{"compound": "Co1 Nb2 Si2(0 1 0) surface", "space_group": "#12", "system": "3.7 Å thick", "method": "HSE12s", "workfunction [eV]": 4.45}
{"compound": "CdZn4SeTe4", "space_group": "Imm2", "system": "(100) surface, 8.6 Å film", "method": "rev-vdW-DF2", "remark": "doubtful: it includes the strain energy of another functional's geometry", "surface energy [J/m^2]": 0.37}
{"compound": "vacancy-ordered double perovskite Rb2PdBr6", "method": "HISS", "calculated bandgap [eV]": 2.04}
{"compound": "TiAgIn", "space_group": "C2/m", "system": "(100) surface, 21.4 Å film", "method": "HSE12", "average DOS within approximately ±0.2 eV of the Fermi level [states/eV per atom]": 0.268, "spin polarization around the Fermi energy [%]": -21.47, "largest atomic spin magnetic moment [μB]": 1.526}